Computed values

## Sr2CaCl6 (C2/m)
DFT (PBEsol) results
softest optical mode frequency at q = 0 (negative if unstable): 46.57 cm^-1
strong optical absorption onset E_onset at 10 μm⁻¹: 5.752 eV
R at 589 nm: 9.234 %
real refractive index (589 nm): 1.873
extinction coefficient at 589 nm: 0.000
real refractive index (193 nm): 2.519

## Cd2 Hg2 S3 Se1 (Pmm2)
DFT (PBEsol) results
softest optical mode frequency at q = 0 (negative if unstable): 24.37 cm^-1
R at 589 nm: 28.54 %
real refractive index (589 nm): 3.152
extinction coefficient at 589 nm: 0.635
real refractive index (193 nm): 2.104
extinction coefficient at 193 nm: 1.487

## Ag2 Cu4 In2 Pd1 (C2/m)
SOGGA results
density of states N(E) averaged over approximately EF ± 0.2 eV: 0.329 states/eV per atom

## α-CF4, at 6 gigapascals
HSE06+D3 results
theoretical energy band gap: 12.79 eV

## Fe7 N2 Tl1 (P4/mmm)
WC results
density of states N(E) averaged over approximately EF ± 0.2 eV: 0.948 states/eV per atom
spin polarisation of the electronic states near the Fermi level: -44.39 %
highest spin magnetic moment among all atomic sites: 2.553 μB

## Au2 Sc1 Si2 Y1 (P3m1)
rev-vdW-DF2 results
theoretical energy band gap: 0.00 eV

## Ge1 Si3 Sn2 (P3m1), (0001)-plane biaxial strain: -2%
DFT (PBEsol) results
average volume per atom: 24.1 Å³ per atom

## Au6 Cd1 Hf4 Mg3 (Pm)
rVV10 results
ΔHf: -0.34 eV/atom

## Cd5SnS5Se (Cm)
PET-OMat-S+D3(BJ) (machine-learned potential) results
bulk elastic modulus: 42 GPa

## n-butane (C4H10), (001) biaxial strain, ε∥ = -3.6%, ε⊥ = 0
HSE06+BSE results
exciton binding energy (lowest direct state): 1.818 eV
spectral position of the lowest-energy bright exciton: 7.423 eV
real part of the complex refractive index at 589 nm with excitonic effects: 1.673

## Nb4WMo3 (I4/mmm), I4/mmm order with 42% unlike pairs
PET-MAD-S 1.6 (machine-learned potential) results
average volume per atom: 16.9 Å³ per atom

## Fe1 Mn3 Ni4 (P4/mmm)
PBEsol+SOC results
net magnetization: 2.01 μB/atom